Simulation summary

| compound | space group | case | functional | result |
|---|---|---|---|---|
| RuIrO4 | Cmmm, no. 65 | uniaxial strain ∥ [010]: +3% | r2SCAN | average DOS within approximately ±0.2 eV of the Fermi level 0.460 states/eV per atom; σ (uniaxial, tension positive) 12.15 GPa |
| BaAuCdGe2 | I-4m2, no. 119 | - | TM | average DOS within approximately ±0.2 eV of the Fermi level 0.272 states/eV per atom |